Computed values

Ca2LaYAl4Si4 (space group C2/m, monoclinic) by WC => electronic density of states near the Fermi level (within about 0.4 eV) 0.417 states/eV per atom
MgCdPt3Si (space group R3m, rhombohedral) by r²SCAN => cell volume per atom 16.3 Å³/atom
MgCdS2 (space group P4/mmm), at 6 GPa by HSE06 => calculated energy gap 1.20 eV
Pt2Pb3 (space group P-3m1, trigonal) by PET-OMat-S (machine-learned potential) => bulk modulus K 63 GPa
K4CuAgSbBi (space group Cm, monoclinic), uniaxial strain ∥ [001]: +1.5% by GW (G0W0@r2SCAN) => calculated energy gap 1.73 eV
WGaCl6 (space group F-43m) by PET-MAD-S 1.6 (machine-learned potential) => frequency of the lowest Γ-point optical mode (negative values denote imaginary frequencies) -67.26 cm^-1
Ca2Cu2ZnO2S2 (space group I4/mmm, tetragonal) by PBEsol => elastic stiffness constant C13 52.48 GPa, elastic stiffness constant C33 121.0 GPa, elastic stiffness constant C44 35.83 GPa, polycrystalline Poisson's ratio ν (Hill average) 0.294, vL (polycrystal) 5.744 km/s, S-wave velocity of the polycrystalline material 3.104 km/s
kesterite Cu2ZnSnSe4, (110)-plane biaxial strain: +1.5% by PET-OMat-S+D3(BJ) (machine-learned potential) => strain energy per atom 3.444 meV/atom, average in-plane stress (tensile positive) 1.594 GPa
CdSnAsSb (space group Cc), -1% uniaxial strain along [001] by r²SCAN => strain energy per atom 0.646 meV/atom, uniaxial tensile stress (negative in compression) -0.615 GPa
Sr2LaWO6 (space group C2/m, monoclinic), (001)-plane biaxial strain: +0.5% by r²SCAN => cell volume per atom 15.1 Å³/atom
BeMg3Se2Te2 (space group Pmm2, orthorhombic) by PBEsol => frequency of the lowest Γ-point optical mode (negative values denote imaginary frequencies) 36.34 cm^-1, average high-frequency dielectric constant 5.694, orientationally averaged refractive index in the long-wavelength limit 2.386
RhCu4Ag4 (space group I4/mmm, tetragonal) by r²SCAN => lattice parameter a 8.026 angstrom, unit-cell parameter c 4.007 angstrom, mass per unit volume 10.15 g/cm3, mean nearest-neighbor separation 2.601 angstrom
CoNi2Pd (space group P4/mmm) by BEEF-vdW => cell volume per atom 12.3 Å³/atom
Ta5Rh4Co (space group P4/mmm, tetragonal) by rMS-RPBEl => electronic density of states near the Fermi level (within about 0.2 eV) 0.785 states/eV per atom
O (space group P41212, tetragonal), at a pressure of 6 GPa by rVV10+SOC => calculated energy gap 0.00 eV
BaTiP2 (space group R-3m, rhombohedral) by r²SCAN => cell volume per atom 22.8 Å³/atom